Simulation summary

We ran LAK on r2SCAN geometries on an In atom (bonded to 6 O; 2.42 Å from the defect) at interstitial H (charge -1; as a hydroxyl; nearest metals Zn at 2.3 Å, In at 2.4 Å, Zn at 2.4 Å, Zn at 2.5 Å and Zn at 2.8 Å) in amorphous InGaZnO4 (remark: such values missed their lab check, which had only other elements; a learned potential made the glass; it may ionize in a larger cell; metals trap two of the electrons, and in HSE06 such forms are almost never as stable as charge +1; includes a lasting rearrangement of the glass) and found that its ¹¹⁵In nuclear quadrupole coupling constant (C_Q) is -137 MHz.